Calculated properties

Compound & Symmetry & System & Method & Remark & Magnetic moment [μB/atom] & measured \\
\hline
Pt2Co21B6 & Fm-3m & - & GGA-PBE & - & 0.88 & - \\
FeCSe3 & R-3c & - & HSE & - & 0.39 & - \\
S4 Sn1 V1 & - & two-dimensional (2D) nanosheet, biaxial strain ε$_{∥}$ = +0.75% & GGA-PBE & - & 0.13 & - \\
Co3 Si5 Y2 & C2/c, monoclinic & - & GGA-PBE & - & 0.03 & - \\
Cu1 Ga2 O4 & Fd-3m, cubic & in the CuRh$_{2}$O$_{4}$ lattice & GGA-PBEsol & - & 0.14 & - \\
As2 Cd3 I2 Mn1 & P3m1, trigonal & magnetic moments reversed on every other (0001) plane & GGA-PBEsol & - & 0.00 & - \\
NiAs-type CrTe & P6$_{3}$/mmc, hexagonal & - & GGA-PBE & not the ground state & 0.00 & saturation moment per atom 1.25 μB \\
Cd1 Co1 & P-6m2, hexagonal & in the CoZn lattice & SCAN & - & 0.77 & - \\
Hg1 Mn2 S1 Se2 & Imm2, orthorhombic & - & GGA-PBE & - & 1.66 & - \\
Fe1 Mn1 O6 Sb2 & R3, rhombohedral & - & GGA-PBE & - & 0.10 & - \\
T′-Pr$_{2}$CuO$_{4}$ & I4/mmm, tetragonal & - & LAK & - & 0.50 & - \\
Li4 O6 Sb1 V1 & C2/c, monoclinic & - & PBE+U & - & 0.17 & - \\
GdW2BSi & Cmcm & - & PBE+U & - & 0.00 & - \\
La4 Mn3 O12 & R-3, rhombohedral & - & r²SCAN & - & 0.47 & - \\
Cr3Te4 & - & sheet & GGA-PBEsol & - & 1.43 & - \\
rutile VO$_{2}$ & - & uniaxially strained by +1.2% along [001] & GGA-PBE & - & 0.33 & - \\
Ni1 O1 & - & two-dimensional (2D) nanosheet, biaxial strain ε$_{∥}$ = +2% & DFT-LDA & - & 0.54 & - \\
Al2 Fe1 La3 O9 & P4/mmm, tetragonal & - & r²SCAN & - & 0.16 & - \\
Cr1 Li2 Na6 O6 & R-3, rhombohedral & - & r²SCAN & - & 0.13 & - \\
Al2 Co3 Cu3 & R-3m, rhombohedral & - & r²SCAN & - & 0.50 & - \\
CuInF4 & Cmmm & - & PBE+U & - & 0.02 & - \\
PbVO3 & P4mm & +2.25% biaxial strain in the (001) plane, other dimensions held & GGA-PBE & - & 0.00 & - \\
Cr1 Fe1 Ge2 Ir4 & R-3m, rhombohedral & - & GGA-PBE & - & 0.90 & - \\
Ge2 O5 V2 & P-3m1, trigonal & - & rev-vdW-DF2 & - & 0.26 & - \\